Simulation summary

## NiSi [Pnma, #62], free-standing (100) slab, 1.28 nm thick,, 20 atomic layers thick, terminated on each side by Si 0.87 Å above the next Ni plane before relaxation, ordered top-side F adsorption at 5.4×10¹⁴ atoms/cm²
RPBE on rescaled r2SCAN geometries results
remark: not checked against measurements
fluorine adsorption energy ΔE_ads per adatom (referenced to ½ F2, negative if favorable, without zero-point correction): -3.99 eV

## Os [P6_3/mmc, #194], free-standing (0001) slab, 0.65 nm thick,, slab of 3 atomic layers, ordered F adlayer (7.7 atoms/nm²) on the top surface
DFT-r2SCAN results
remark: not checked against measurements
fluorine adsorption energy ΔE_ads per adatom (referenced to ½ F2, negative if favorable, without zero-point correction): -3.03 eV